Computed values

[r2SCAN] Ti (titanium) [P6₃/mmc, #194], solute Ir atoms (remark: this method missed its lab check on differences between solutes; this route is in doubt): equilibrium activation enthalpy of vacancy-assisted diffusion, with its most stable site as the zero of energy = 2.99 eV
[HSE06 ΔSCF on r²SCAN geometries] 4H-carborundum, defect pair of a substitutional scandium impurity at the silicon site and a fluorine interstitial defect, 4H polytype, charge 0, on the C site with 4 Si at 1.89 Å and the Si site with 4 C at 1.88 to 1.89 Å, atom: F with 1 C at 1.43 Å and 1 Sc at 1.87 Å, part of the defect (remark: such values missed their lab check, which had only other elements): F 1s binding energy minus that of fluorine substituting for carbon in charge state +1 = -0.54 eV